DFT results

anti-Ruddlesden–Popper Ca$_{4}$As$_{2}$O by DFT-r2SCAN → mean electron effective mass 0.30 electron masses
YCo$_{2}$In in Pmma, #51 by EV93 → density of states within about 0.2 eV of the Fermi level 1.083 states/eV per atom, spin polarisation near the Fermi level -56.20 %, largest spin moment on one atom 1.676 μB
Au2Co2TeO6 in C2/m, +4.5% biaxial strain in the (010) plane, other dimensions held by optB86b-vdW+SOC → calculated band gap 0.0 eV
WRe$_{2}$S$_{4}$Se$_{2}$ in P$\bar{6}$m2, #187 by r2SCAN+rVV10 (remark: doubtful) → spin polarisation near the Fermi level 48.29 %, largest spin moment on one atom 0.598 μB